Formula & Space group & Case & Functional & Remark & Result \\
\hline
rhombohedral Sr$_3$Sc$_4$O$_9$ & #146 & strontium-site potassium (K$_\text{Sr}$) (site 3 of 3), 1 in 6 & HISS & doubtful & calculated largest spacing between adjacent energy levels near the Fermi level 4.188 eV; calculated ε(lowest unoccupied) − ε(highest occupied) 0.049 eV; total spin magnetic moment of the cell 1 μB; highest spin magnetic moment among all atomic sites 0.349 μB \\
Nb2NiSi2 & Immm & neutral Ni-on-Nb antisite, 35-atom cell, from the pure elements & SevenNet-l3i5 (machine-learned potential) & - & formation enthalpy 1.4 eV \\